We ran TPSS on TiWCN [P3] and found that its calculated electronic band gap is 0.0 eV.